DFT results

Compound  Functional  Remark  Result
amorphous Si40Al36La24 oxide  r2SCAN+rVV10  a learned potential made the glass  density 3.78 g/cm³
amorphous Si81Al19 oxynitride with 70% N  r2SCAN+rVV10  a learned potential made the glass  density 2.961 g/cm³; Young's modulus 207.634 GPa; mean coordination of the cations 4.040; mean bond length 1.744 Å; formation energy -1.622 eV/atom
non-crystalline silicon sodium aluminum oxide (Na/(Si+Na+Al) = 0.25, Al/(Si+Na+Al) = 0.13)  r2SCAN+rVV10  a learned potential made the glass  density 2.395 g/cm³; Young's modulus 60.333 GPa; mean coordination of the cations 4.266; mean bond length 1.876 Å; formation energy -2.894 eV/atom
a-Zr-Cu (42 at.% Cu, balance Zr)  r²SCAN  a learned potential made the glass  density 7.211 g/cm³; mean coordination 12.19; mean bond length 2.960 Å; formation energy -0.025 eV/atom
non-crystalline yttrium zirconium oxide (Zr/(Y+Zr) = 0.35)  r2SCAN+rVV10  a learned potential made the glass  density 5.312 g/cm³; Young's modulus 118.519 GPa; mean coordination of the cations 6.365; mean bond length 2.234 Å; formation energy -3.784 eV/atom
non-crystalline zinc gallium tin oxide (Ga/(Zn+Ga+Sn) = 0.39, Sn/(Zn+Ga+Sn) = 0.08)  r2SCAN+rVV10  a learned potential made the glass  density 5.57 g/cm³
non-crystalline AlSiBMgON (17.5 at.% Al, 10.4 at.% Si, 7.2 at.% B, 4.8 at.% Mg, 55.3 at.% O and 4.8 at.% N)  r2SCAN+rVV10  a learned potential made the glass  density 2.693 g/cm³; Young's modulus 101.821 GPa; mean coordination of the cations 4.083; mean bond length 1.740 Å; formation energy -2.823 eV/atom
amorphous As26Si23Te51  r2SCAN+rVV10  a learned potential made the glass  density 4.653 g/cm³; Young's modulus 19.593 GPa; mean coordination 2.757; mean bond length 2.542 Å; formation energy 0.049 eV/atom
non-crystalline silicon phosphorus oxide (P/(Si+P) = 0.26)  r2SCAN+rVV10  a learned potential made the glass; the cells have voids  density 2.30 g/cm³
non-crystalline zirconium tantalum oxide (Ta/(Zr+Ta) = 0.29)  r2SCAN+rVV10  a learned potential made the glass  density 6.24 g/cm³
non-crystalline Te-As-Ge (30 at.% As and 11 at.% Ge, balance Te)  r2SCAN+rVV10  a learned potential made the glass  density 5.33 g/cm³
non-crystalline Sb-Te-Ge (34 at.% Te and 32 at.% Ge, balance Sb)  r2SCAN+rVV10  a learned potential made the glass  density 5.728 g/cm³; Young's modulus 31.040 GPa; mean coordination 3.057; mean bond length 2.738 Å; formation energy 0.092 eV/atom
amorphous Fe78B12Nb10  r²SCAN  a learned potential made the glass  density 7.65 g/cm³
a-Zr-Si (32 at.% Si, balance Zr)  r²SCAN  a learned potential made the glass  density 5.85 g/cm³
non-crystalline SiYON (29.3 at.% Si, 9.8 at.% Y, 36.6 at.% O and 24.4 at.% N)  r2SCAN+rVV10  a learned potential made the glass  density 3.39 g/cm³
non-crystalline lanthanum aluminum zirconium tantalum oxide (Al/(La+Al+Zr+Ta) = 0.21, Zr/(La+Al+Zr+Ta) = 0.1, Ta/(La+Al+Zr+Ta) = 0.09)  r2SCAN+rVV10  a learned potential made the glass  density 5.948 g/cm³; Young's modulus 97.693 GPa; mean coordination of the cations 6.198; mean bond length 2.306 Å; formation energy -3.593 eV/atom